First-principles data

crystal & space group & case & functional & remark & ΔE_sub [eV] \\
\hline
ordered Ge0.7Si0.3 & No. 119 & In atom occupying a Ge lattice site (In_Ge) (site 3 of 4), on 1 of 21 sublattice sites & r²SCAN+rVV10 & doubtful: it includes the strain energy of another functional's geometry & 0.87 \\
MgAg2GeS4 & No. 31 & Sb atom occupying a Ge lattice site (Sb_Ge), on 1 of 4 sublattice sites & PBEsol & - & 1.48 \\